According to r2SCAN+rVV10, a nonpolar o-phase (Pbcn) HfO2 (111) film with 5 layers of metal ions and vacuum on both sides (Miller indices referred to a 4.9 × 5.7 × 5.2 Å cell, under -3% biaxial strain, clean surfaces) (remark: not checked against measurements; the film left that phase as it relaxed, and what it became depends on the search; the k-mesh can miss a band edge) has an ionisation energy (mean of both faces) of 7.38 eV, an electron affinity averaged over both surfaces of 2.44 eV and a calculated bandgap (counting any surface states) of 4.9 eV.

According to one-shot HSE06 on r2SCAN+rVV10 orbitals and geometries, a vacuum-separated Hf0.5Zr0.5O2 (001) slab containing 6 cation planes and constructed from the non-centrosymmetric orthorhombic structure (space group Pca2_1) (1 O²⁻ per 53 Å² in excess on the positive surface with an equal deficit on the negative surface, 1×2 cell, Hf and Zr occupying alternate planes, polar along c) (remark: not checked against measurements; it may have no barrier to the lower form; only metastable; the k-mesh can miss a band edge) has an ionization energy I at the face with positive polarization charge of 8.17 eV, an ionisation energy I of the surface with negative bound charge of 8.80 eV, a χ (P⁺ surface) of 3.12 eV, an electron affinity χ of the negatively poled surface of 3.75 eV and a calculated bandgap (counting any surface states) of 5.0 eV.

At the one-shot HSE06 on r2SCAN+rVV10 orbitals and geometries level, a vacuum-separated ZrO2 (101) slab containing 6 cation planes and constructed from the non-centrosymmetric orthorhombic structure (space group Pca2_1) (polar c axis, F⁻ adsorption on the positive face and F-for-O substitution on the negative face, 1 of each per 37 Å² surface cell) (remark: not checked against measurements; the k-mesh can miss a band edge) shows an ionization energy I at the face with positive polarization charge of 7.46 eV, an ionisation energy I of the surface with negative bound charge of 8.24 eV, a χ (P⁺ surface) of 2.20 eV, an electron affinity χ of the negatively poled surface of 2.98 eV and a calculated bandgap (counting any surface states) of 5.3 eV.